{"compound": "ordered ZnSn0.5Ge0.5N2", "space_group": "Pc, monoclinic", "method": "PET-OMAD-S+D3(BJ) (machine-learned potential)", "V/N [A^3/atom]": 12.1}
{"compound": "Co3Fe2NiP4", "space_group": "Pmm2", "method": "r²SCAN", "net spin moment [μB per atom]": 0.26}
{"compound": "Ir", "system": "(001)-oriented surface, film thickness 13.4 Å", "method": "MACE-MPA-0 (machine-learned potential)", "surface energy [J/m2]": 2.85}
{"compound": "ordered Sn0.8Ge0.2Se0.2Te0.8", "space_group": "R3m, rhombohedral", "system": "(11-20)-oriented surface, film thickness 4.3 Å", "method": "AM05", "ionization energy [eV]": 4.45}